DFT results

With r²SCAN-D4//PBE0-D3(BJ), we obtain for the gas-phase reaction Al(dmap)I2 → Al(CH3N(CH2)CH3)I2 + CH3CHO (dmap: 1-dimethylamino-2-propoxide) (remark: the same calculation in ωB97M-V missed its lab check on main-group barriers; the saddle lies below the separated products) an activation enthalpy at 298 K (one step) of 245.3 kJ/mol.